Calculated properties

Task: estimate the MACE-MPA-0 (machine-learned potential) result for monoclinic BaZrAl₄Si₂Ge₂ in #10.
Answer: G_VRH 30.66 GPa, VRH-averaged elastic modulus E 80.02 GPa, highest zone-center phonon frequency of the computed cell 379.2 1/cm, ΔH_mix relative to BaZrAl₄Ge₄ (P2/m) and BaZrAl₄Si₄ (P2/m) 13.25 meV per atom, Poisson's ratio νH in the Hill approximation 0.305 and longitudinal wave speed cL in a polycrystal 5.123 km/s